With r²SCAN, we obtain for Heusler Ni2MnSn (Fm-3m) a mass density of 8.86 g/cc, an E_coh per atom of 4.19 eV/atom and a DOS at EF of 0.50 per eV per atom.
With r²SCAN, we obtain for Au2Pt3Ca5 (P4/mmm) a mass density of 8.95 g/cc, a decomposition energy ΔEd (compound minus competing phases) of 34 meV per atom, an E_coh per atom of 4.34 eV/atom and a DOS at EF of 0.37 per eV per atom.
With r²SCAN+D4, we obtain for TaAl2O5F (C2/m) a mass density of 5.60 g/cc and a decomposition energy ΔEd (compound minus competing phases) of 65 meV per atom.
With r²SCAN+rVV10, we obtain for Tc2AcNaO6 (Pmn21) a mass density of 7.39 g/cc, a decomposition energy ΔEd (compound minus competing phases) of -24 meV per atom and an E_coh per atom of 5.88 eV/atom.
Calculations on FeOCl·H2O (P21) with r²SCAN+rVV10 yield a mass density of 2.62 g/cc and an E_coh per atom of 3.98 eV/atom.
Calculations on Mg(OH)2·H2O (C2) with vdW-DF-cx yield a mass density of 1.98 g/cc.
With r²SCAN, we obtain for Zn4Cu2Pt3Pd3 (P4/mmm) a mass density of 13.01 g/cc, a decomposition energy ΔEd (compound minus competing phases) of 9 meV per atom, an E_coh per atom of 4.07 eV/atom and a DOS at EF of 0.22 per eV per atom.
With r²SCAN+rVV10, we obtain for VRbSe2 (Fddd) (non-spin-polarized) a mass density of 4.15 g/cc and an E_coh per atom of 3.91 eV/atom.
Calculations on LiKSi2 (I-42d) with r²SCAN yield a mass density of 1.36 g/cc, a decomposition energy ΔEd (compound minus competing phases) of 73 meV per atom and an E_coh per atom of 3.06 eV/atom.
Calculations on Zr2CaBaO6 (R3) with r²SCAN yield a mass density of 5.36 g/cc and an E_coh per atom of 6.81 eV/atom.
Calculations on La3FeO6 (Cmc21) with r²SCAN+U yield a mass density of 5.94 g/cc and a decomposition energy ΔEd (compound minus competing phases) of 10 meV per atom.
With r²SCAN, we obtain for Mo2SrO7 (Fmm2) a mass density of 5.10 g/cc, a decomposition energy ΔEd (compound minus competing phases) of 154 meV per atom and an E_coh per atom of 5.63 eV/atom.
With r²SCAN, we obtain for Zn3Cu2Li6O8 (Pmm2) a mass density of 4.34 g/cc, a decomposition energy ΔEd (compound minus competing phases) of 56 meV per atom and an E_coh per atom of 3.93 eV/atom.
With r²SCAN, we obtain for Na2CaGeO4 (I-42m) a mass density of 3.12 g/cc, a decomposition energy ΔEd (compound minus competing phases) of 73 meV per atom and an E_coh per atom of 4.64 eV/atom.
With r²SCAN, we obtain for Sc7Pt2Te2 (Imm2) a mass density of 6.45 g/cc, a decomposition energy ΔEd (compound minus competing phases) of 0 meV per atom, an E_coh per atom of 5.08 eV/atom and a DOS at EF of 0.74 per eV per atom.
With GGA-PBE, we obtain for Tl2SiBr6 (Fm-3m) a mass density of 5.32 g/cc, a decomposition energy ΔEd (compound minus competing phases) of 111 meV per atom and an E_coh per atom of 2.62 eV/atom.